Simulation summary

When Ru(10-15) with adsorbed CHCCC is calculated with r2SCAN+rVV10//rev-vdW-DF2 (remark: the same calculation in rev-vdW-DF2 missed its lab check), the formation energy w.r.t. CH4(g) + H2(g) is 4.98 eV.

We ran harmonic transition-state theory on RPBE//rev-vdW-DF2 on the reaction Ru(EtCp)2* + H* → Ru(EtCp)* + EtCpH* on Al-terminated RuAl(100) (EtCpH: 1-ethylcyclopentadiene) (remark: only an estimate, as no saddle converged) and found that its log10 of the site-normalized forward rate constant in s⁻¹ at unit coverages, 200 °C is -15.0, its log10 of the site-normalized forward rate constant in s⁻¹ at unit coverages, 300 °C is -10.2, its log10 of the site-normalized forward rate constant in s⁻¹ at unit coverages, 400 °C is -6.9 and its log10 k_b (s⁻¹ per site, unit coverages) at 300 °C is -19.9.

We ran DD-PBE0 on r2SCAN geometries on interstitial Cu in a-Si:H with 10 at.% H (q = 0, average of the lowest-energy sites of the cells) (remark: not checked against measurements; a learned potential made the glass; charge or spin leaves the guest in some cells; the glass settled further in some cells) and found that its solution energy with a gas-phase Cu atom as reference is -3.14 eV.

When a surface Ni atom (bonded to H and 4 Si, and to Al of the adsorbate; 0.2 Å above the adsorbate-free surface's top heavy atom) beside reacted AlMe3 (split into C2H6Al (on Ni and Si) and CH3 (on Si)) on clean (010) face of orthorhombic NiSi (Pnma, shortest axis b) (adsorbate coverage of 0.89 per nm²) is calculated with r2SCAN ΔSCF on r2SCAN+rVV10 geometries (remark: its lab check passed, but had no case like this; the thin slab distorts; the surface is metastable, as it has a lower form; other products may be lower), the Ni 2p3/2 CLS relative to the substrate component is -0.39 eV, the initial-state contribution to the substrate-referenced nickel 2p3/2 binding-energy shift is -0.44 eV and the Ni 2p3/2 final-state shift vs. the substrate line is 0.05 eV.